DFT results

crystal; system; method; remark; result
amorphous InGaZnO₄ quenched at 3 K/ps; "Ga atom (neighbours O at 1.85, 1.92 and 1.94 Å; nearest metal Ga at 2.99 Å; 3.69 Å from the defect) with the most spin in its sphere at an O vacancy holding one H (charge 0; as H on metal; the missing O was bonded to 1 In and 2 Ga; nearest metals Ga at 1.8 Å, Ga at 2.2 Å, In at 2.4 Å, In at 3.2 Å and In at 3.7 Å)"; LAK on r²SCAN geometries; "a learned potential made the glass; it may ionize in a larger cell; this form is never the stable one in HSE06"; "net s spin on the atom (in its PAW sphere) 0.205 electrons; net p spin on the atom (in its PAW sphere) 0.105 electrons; net d spin on the atom (in its PAW sphere) -0.002 electrons"
amorphous In-Ga-Zn oxide (In:Ga:Zn = 2:3:1); "H atom (neighbours Ga at 1.82 Å (which has 4 O), In at 1.87 Å (5 O); nearest O at 2.50 and 2.65 Å) at an O vacancy holding one H (charge 0; as H on metal; the missing O was bonded to 1 In and 2 Ga; nearest metals Ga at 1.7 Å, In at 2.2 Å, Ga at 2.4 Å, Ga at 3.4 Å and Ga at 3.8 Å)"; r2SCAN; "a learned potential made the glass; this form is never the stable one in HSE06"; net s spin on the atom (in its PAW sphere) 0.005 electrons